| crystal | symmetry | case | method | energy difference ΔE with respect to the unstrained lattice [meV per atom] | mean biaxial stress (tension positive) [GPa] |
|---|---|---|---|---|---|
| In3Cu5O4 | C2 | +1.5% biaxial strain in the (100) plane | GGA-PBE | 0.483 | 0.460 |
| Cs2RbF3 | I4/mmm, tetragonal | biaxially strained by +2.4% in the (110) plane | MACE-MPA-0 (machine-learned potential) | 4.033 | 0.951 |
| Ga4Al2SbPAs4 | C2, monoclinic | (001)-plane biaxial strain: +2%, cell clamped out of plane | GFN1-xTB (tight binding) | 7.547 | 2.429 |
| CaCu5-type YCo5 | - | biaxially strained by +0.75% in the (0001) plane | PET-OMat-S (machine-learned potential) | 0.991 | 1.514 |